Formula  Symmetry  Case  Theory  Remark  E_surf [J/m²]
(110)-oriented intermetallic HfZrAg surface  #107  4.5 Å thick layer  HSE06  doubtful: it includes the strain energy of another functional's geometry  1.84
SrPdF6  R-3m  (11-20) surface, 10.9 Å film  HSE06  -  0.17
Cr3Rh4  C2/m  (100) surface, 8.2 Å film  PBEsol  doubtful  2.89
YbRu2Si2 (ytterbium ruthenium silicide)  #139  (100) surface, 8.3 Å thick layer  LDA  doubtful: it includes the strain energy of another functional's geometry  2.36
(100)-oriented intermetallic HfPd2Cu surface  #59  6.8 Å thick layer  PET-OMAD-S (machine-learned potential)  -  1.69
InSnSb  P3m1  (11-20) surface, 4.3 Å film  r²SCAN+SOC  doubtful: it includes the strain energy of another functional's geometry  0.36
La2Zr3Zn2  R3m  (11-20) surface, 7.6 Å film  r2SCAN  -  1.20
Sc4AuSe3 (scandium gold selenide)  #13  (110) surface, 9.8 Å thick layer  r²SCAN+SOC  doubtful: it includes the strain energy of another functional's geometry  1.13
Ta2Se3 (tantalum selenide)  #11  (110) surface, 5.9 Å thick layer  r2SCAN  -  0.34
Ga2Te5 (digallium pentatelluride)  #87  (101) surface, 20.6 Å thick layer  PBEsol  -  0.34
(010)-oriented Ba2ZnNAs surface  #11  6.2 Å thick layer  PET-MAD-S 1.6 (machine-learned potential)  -  0.88
(101)-oriented intermetallic Hf4InSn surface  #124  8.6 Å thick layer  SevenNet-0 (machine-learned potential)  -  1.25
Y5Ir4In  P4/mmm  (110) surface, 7.1 Å film  N12  doubtful: it includes the strain energy of another functional's geometry  1.38
HfNi3Ge2 (hafnium nickel germanide)  #194  (10-10) surface, 7.0 Å thick layer  r2SCAN  -  1.75
ScSb  P63/mmc  (11-20) surface, 4.1 Å film  SevenNet-l3i5 (machine-learned potential)  -  0.89
Pd2P  Fm-3m  (111) surface, 13.0 Å film  PET-OMat-S (machine-learned potential)  -  0.59
CrWN2 (chromium tungsten nitride)  #160  (11-20) surface, 8.5 Å thick layer  PBEsol  not the ground state; doubtful  2.05
(110)-oriented intermetallic W5Mo surface  #123  4.5 Å thick layer  r2SCAN  -  3.28
Rb2MgZn2Se4 (rubidium magnesium zinc selenide)  #12  (010) surface, 8.0 Å thick layer  WC  doubtful: it includes the strain energy of another functional's geometry  0.56
BaScAs (barium scandium arsenide)  #129  (101) surface, 15.9 Å thick layer  r²SCAN+SOC  doubtful: it includes the strain energy of another functional's geometry  0.85
(001)-oriented intermetallic Pt2Pd5 surface  #12  18.2 Å thick layer  WC  doubtful: it includes the strain energy of another functional's geometry  2.14
CoTeO3 (cobalt(II) tellurite)  #62  (001) surface, 5.3 Å thick layer  HISS  not the ground state; doubtful: it includes the strain energy of another functional's geometry  0.35
Ti3TaW4  Cmm2  (100) surface, 4.7 Å film  EAM (force field)  -  2.32
(100)-oriented B19 TiAu surface  #51  4.6 Å thick layer  PBEsol  -  1.72
(10-10)-oriented intermetallic PdNi3 surface  #166  3.7 Å thick layer  PBEsol  -  2.28
(001)-oriented RbAu2AsS4 surface  #23  8.6 Å thick layer  GAM  -  0.12
YIrGe (yttrium iridium germanide)  #62  (110) surface, 3.6 Å thick layer  HSE06  doubtful: it includes the strain energy of another functional's geometry  1.78
(010)-oriented intermetallic Ir3Zn2Ga surface  #65  12.7 Å thick layer  OFR2  doubtful: it includes the strain energy of another functional's geometry  2.08
LaIrZn  Pnma  (010) surface, 8.3 Å film  PET-OMAD-S (machine-learned potential)  -  1.20
(101)-oriented intermetallic Ir4Cu surface  #87  9.6 Å thick layer  r²SCAN+SOC  doubtful: it includes the strain energy of another functional's geometry  2.94
Na2US3  C2/m  (010) surface, 5.9 Å film  PBEsol  -  1.13
(100)-oriented intermetallic TaCo3 surface  #139  3.6 Å thick layer  EAM (force field)  -  2.29